First-principles data

PBEsol run on an NbOI2-type monolayer of NbOClBr (Cl and Br on alternate bridges, with the metals paired across Cl), in a form that is antipolar, with alternate rows of cells reversed, on the polar form's lattice (remark: not checked against measurements) finished: energy relative to the polar form = 1 meV per 8-atom cell